Computed values

r2SCAN ΔSCF gives an O atom (neighbours Zn at 2.07 Å (which has 4 O), In at 2.12 Å (6 O), In at 2.15 Å (6 O), In at 2.17 Å (5 O)) in amorphous InGaZnO4 (cooled at 270 K/ps) (defect-free, quenched sample 5) (remark: not checked against measurements; a learned potential made the glass) an O 1s binding energy relative to the average for oxygen in the defect-free film of 0.02 eV.